First-principles data

Within r²SCAN+rVV10 with HSE06 band edges, trigonal Pr2O2Se(01-11) on a cubic Cu3NbSe4(100) substrate (remark: 4f levels left out) is found to have a valence-band edge of the film above that of the substrate of 0.000747 eV and a conduction-band edge of the film above that of the substrate of 0.855 eV.